Formula, System, Functional, Remark, Isotropic hyperfine coupling constant a_iso for ¹¹⁵In [MHz], Axial hyperfine parameter b for indium-115 (with A∥ = a + 2b) [MHz]
c-indium sesquioxide, "silver at the indium position (Ag_{In}), charge -1, spin 1/2, on the In site with 6 O at a mean 2.19 Å, about C2 symmetry, nucleus: In with 6 O at 2.13 to 2.25 Å, 3.43 Å from the atom with the most spin, mean of 2 alike", HSE06, the isotropic part lacks core polarization, -20.2, 0.28